Computed values

r²SCAN run on La2ThScNi4 (Pm) finished: crystal elongation from the Wulff construction = 1.16, Wulff shape flatness = 1.06, area fraction of the dominant facet family in the Wulff shape = 27 %, Wulff-averaged surface energy = 1.06 J/m2, E_f of a 5 nm nanoparticle = -0.176 eV per atom, equilibrium morphology sphericity = 0.91
r2SCAN+rVV10 run on NiIrGa3 (P3m1) finished: net magnetization = 0.00 μ_B/atom
r2SCAN+rVV10 run on Tl2WOS3 (Pnma), (001) surface plane, against: water finished: ionisation energy I at the semilocal level = 5.62 eV, electron affinity (semilocal DFT) = 3.05 eV
r2SCAN+rVV10 run on CsTi9Sn3Bi4 (P-6m2) finished: shear modulus = 18 GPa, elastic modulus = 46 GPa
r²SCAN run on L21 Ru2VSi finished: shear modulus = 149 GPa, elastic modulus = 379 GPa
r²SCAN run on Zr5Si2P2 (Cmce) finished: calculated density = 5.78 g/cm³, signed distance to the hull of all other phases (positive above) = -7 meV atom⁻¹, cohesive energy = 6.17 eV per atom, total DOS at the Fermi energy = 0.29 per eV per atom
r²SCAN run on Ba3TiSnS7 (P63) finished: average volume per atom = 29.0 Å^3/atom
r²SCAN run on V2W (I4/mmm), (105) surface plane finished: surface energy per unit area = 3.04 J/m2
HSE06+D3 run on Hg2InGa2AlS8 (P2) finished: calculated E_gap = 2.80 eV
r2SCAN+U+rVV10 run on Ni(NO3)2 (Pa-3), (100) surface plane finished: surface energy per unit area = 0.54 J/m2
r²SCAN run on HfAs2O7 (C2) finished: calculated density = 5.19 g/cm³, cohesive energy = 5.27 eV per atom
r2SCAN+rVV10 run on LiCa2Cl5 (P-1) finished: average volume per atom = 25.6 Å^3/atom